First-principles data

Crystal  Case  Functional  Ionization potential [eV]
cobalt chloride (CoCl2)  sheet, +3.6% in-plane biaxial strain  HSE06  8.42